Computed values

optB88-vdW on rev-vdW-DF2 geometries run on pristine W(110), ordered monolayer of the phosphonic acid C7H9O3P (R-PO(OH)2 → RPO3H* + ½ H2, R = benzyl), 3.54 molecules per nm², 1 per cell (remark: not checked against measurements) finished: reaction energy per molecule (from the uncoated surface and the gas, negative if favourable) = -3.29 eV
BEEF-vdW on rev-vdW-DF2 geometries run on hydroxylated α-Al₂O₃(0001) (15.3 bridging OH/nm²), ordered monolayer of the silanetriol C6H7F9O3Si (O-H* + R-Si(OH)3 → O-Si(OH)2R* + H2O, R = 1H,1H,2H,2H-perfluorohexyl), 3.41 molecules per nm², 2 per cell (remark: not checked against measurements; the silanes aren't cross-linked) finished: reaction energy per molecule (from the uncoated surface and the gas, negative if favourable) = -0.44 eV
BEEF-vdW on rev-vdW-DF2 geometries run on uncovered (0001) surface of the hexagonal phase of La₂O₃, ordered monolayer of the alcohol C8H18O (R-OH → RO* + H*, R = octyl, H* on a surface anion), 3.74 molecules per nm², 2 per cell (remark: not checked against measurements; includes a rearrangement of the surface) finished: reaction energy per molecule (from the uncoated surface and the gas, negative if favourable) = -1.27 eV
optB88-vdW on rev-vdW-DF2 geometries run on pristine Al(111), ordered monolayer of the carboxylic acid C12H24O2 (R-COOH → RCOO* + ½ H2, R = undecyl), 4.84 molecules per nm², 1 per cell (remark: not checked against measurements; a thicker slab binds a little more weakly) finished: reaction energy per molecule (from the uncoated surface and the gas, negative if favourable) = -3.12 eV
BEEF-vdW on rev-vdW-DF2 geometries run on bare (001) surface of the monoclinic polymorph of HfO₂, ordered monolayer of the phosphonic acid C7H9O3P (R-PO(OH)2 → RPO3H* + H*, R = benzyl, H* on a surface anion), 2.53 molecules per nm², 2 per cell (remark: not checked against measurements; the surface may rebuild to a lower form; protons moved, so the layer isn't quite the equation's product; includes a rearrangement of the surface) finished: reaction energy per molecule (from the uncoated surface and the gas, negative if favourable) = -3.21 eV
r2SCAN+rVV10 on rev-vdW-DF2 geometries run on bare Rh(111), ordered monolayer of the thiol C2H6S (R-SH → RS* + ½ H2, R = ethyl), 5.36 molecules per nm², 1 per cell (remark: not checked against measurements) finished: reaction energy per molecule (from the uncoated surface and the gas, negative if favourable) = -2.10 eV, work function of the uncoated surface = 5.25 eV
optB88-vdW on rev-vdW-DF2 geometries run on bare (-111) surface of the monoclinic polymorph of ZrO₂, ordered monolayer of the phosphonic acid C7H9O3P (R-PO(OH)2 → RPO3H* + H*, R = benzyl, H* on a surface anion), 4.51 molecules per nm², 2 per cell (remark: not checked against measurements; a proton has passed between the heads, so the equation gives their average form) finished: reaction energy per molecule (from the uncoated surface and the gas, negative if favourable) = -3.10 eV
rev-vdW-DF2 run on pristine Ru(0001), ordered monolayer of the phosphonic acid C6H2F5O3P (R-PO(OH)2 → RPO3H* + ½ H2, R = pentafluorophenyl), 2.65 molecules per nm², 1 per cell (remark: not checked against measurements) finished: reaction energy per molecule (from the uncoated surface and the gas, negative if favourable) = -2.33 eV, reaction energy per area (from the uncoated surface and the gas, negative if favourable) = -6.2 eV/nm², work function of the uncoated surface = 5.38 eV
BEEF-vdW on rev-vdW-DF2 geometries run on bare Cu(100), ordered monolayer of the thiol C7H8S (R-SH → RS* + ½ H2, R = benzyl), 3.94 molecules per nm², 2 per cell (remark: not checked against measurements; without the metal adatoms that real thiolates bind) finished: reaction energy per molecule (from the uncoated surface and the gas, negative if favourable) = -1.28 eV
optB88-vdW on rev-vdW-DF2 geometries run on adsorbate-free GaN(10-10), ordered monolayer of the phosphonic acid C6H2F5O3P (R-PO(OH)2 → RPO3H* + H*, R = pentafluorophenyl, H* on a surface anion), 2.43 molecules per nm², 2 per cell (remark: not checked against measurements; protons moved, so the layer isn't quite the equation's product) finished: reaction energy per molecule (from the uncoated surface and the gas, negative if favourable) = -5.75 eV
optB88-vdW on rev-vdW-DF2 geometries run on pristine Pd(111), ordered monolayer of the amine C18H39N (R-NH2 → RNH2*, R = octadecyl), 3.81 molecules per nm², 1 per cell (remark: not checked against measurements; r2SCAN+rVV10's magnetism here may be an artefact) finished: reaction energy per molecule (from the uncoated surface and the gas, negative if favourable) = -3.09 eV
r2SCAN+rVV10 on rev-vdW-DF2 geometries run on pristine Ir(111), ordered monolayer of the alcohol C8H18O (R-OH → RO* + ½ H2, R = octyl), 5.24 molecules per nm², 1 per cell (remark: not checked against measurements; a thicker slab probably binds a little more strongly) finished: reaction energy per molecule (from the uncoated surface and the gas, negative if favourable) = -0.67 eV
optB88-vdW on rev-vdW-DF2 geometries run on bare tetragonal SrTiO3(001), SrO-ended, ordered monolayer of the phosphonic acid C6H7O3P (R-PO(OH)2 → RPO3H* + H*, R = phenyl, H* on a surface anion), 2.2 molecules per nm², 2 per cell (remark: not checked against measurements; protons moved, so the layer isn't quite the equation's product; includes a rearrangement of the surface) finished: reaction energy per molecule (from the uncoated surface and the gas, negative if favourable) = -3.84 eV
BEEF-vdW on rev-vdW-DF2 geometries run on adsorbate-free RuAl(110), ordered monolayer of the alcohol C10H5F17O (R-OH → RO* + ½ H2, R = 1H,1H,2H,2H-perfluorodecyl), 2.66 molecules per nm², 1 per cell (remark: not checked against measurements; r2SCAN+rVV10's magnetism here may be an artefact) finished: reaction energy per molecule (from the uncoated surface and the gas, negative if favourable) = -1.57 eV, work function of the uncoated surface = 4.91 eV
BEEF-vdW on rev-vdW-DF2 geometries run on pristine Ta(110), ordered monolayer of the phosphonic acid C7H9O3P (R-PO(OH)2 → RPO3H* + ½ H2, R = benzyl), 5.21 molecules per nm², 2 per cell (remark: not checked against measurements) finished: reaction energy per molecule (from the uncoated surface and the gas, negative if favourable) = -2.02 eV, work function of the uncoated surface = 5.01 eV
r2SCAN+rVV10 on rev-vdW-DF2 geometries run on adsorbate-free MgO(100), ordered monolayer of the carboxylic acid C11H5F17O2 (R-COOH → RCOO* + H*, R = 1H,1H,2H,2H-perfluorodecyl, H* on a surface anion), 3.25 molecules per nm², 2 per cell (remark: not checked against measurements) finished: reaction energy per molecule (from the uncoated surface and the gas, negative if favourable) = -2.41 eV